Simulation summary

r²SCAN predicts that ordered Hf₀.₅Ti₀.₅O₂ (space group P2₁, #4) (+1% strain applied along the [001] axis) has an a of 4.957 Å, a b of 5.013 Å, a unit cell dimension c of 5.185 Å, a density of 7.589 g/cm3, an average nearest-neighbor distance of 1.985 Å and a minimum distance from O to its nearest neighbors of 1.875 Å. Experimentally, unstrained Hf0.5Ti0.5O2 (Pbcn) has a density of 7.21 g/cm³.
AM05 gives MgHgZnTe₃ (space group Cm, #8) (remark: doubtful: it includes the strain energy of another functional's geometry) an E_rel (reference: P3m1 ordering, 33% unlike pairs) of 0.828 meV/atom.
GGA-PBEsol gives Mg₃CTe (space group Pm-3m, #221) (biaxially strained by +2.4% in the (001) plane, cell otherwise fixed) an average nearest-neighbor distance of 2.444 Å, a minimum distance from Mg to its nearest neighbors of 2.230 Å and a largest Mg–ligand distance in the first coordination shell of 2.283 Å.
LDA gives alpha-anhydrous magnesium sulfate (-2.25% uniaxial deformation along [010], cell otherwise fixed) an electron effective mass of 0.50 m₀.